| Crystal | Case | Functional | Remark | V 2p3/2 core-level binding energy (CLBE, from the surface's pre-adsorption vacuum level, aligned to one measured peak) [eV] |
|---|---|---|---|---|
| a-SiO2 (4.1 OH/nm²) | V atom (in C3H7O2V; bonded to 2 O, and to 2 O of the surface) of the adsorbed product of the step O-H* + O-VO(OiPr)2* → (O)2VO(OiPr)* + iPrOH (earlier: VO(OiPr)3 binds at O-H and loses OiPr as iPrOH), 0.69 nm⁻² coverage | HSE06 ΔSCF on r²SCAN+rVV10 geometries | its lab check passed, but had no case like this; one small patch, and a learned potential made the glass; the surface is metastable, as it has a lower form; its calibration, in a metal, may not carry over; the product may have lower forms; less sure, as electrons probably drifted into a level that the hole pulls down; less sure for a transition metal in a compound | 523.79 |